Ir2Cu3Zn4 in C2/m | r2SCAN meta-GGA | elastic modulus c44: 72.8 GPa | elastic modulus c55: 36.8 GPa | elastic modulus c66: 87.6 GPa | elastic modulus c15: 44.8 GPa | elastic modulus c25: -17.3 GPa | elastic modulus c35: -23.4 GPa